DFT results

HSE06 gives WMoRu3Rh3 in Amm2 a volume of 14 Å³/atom.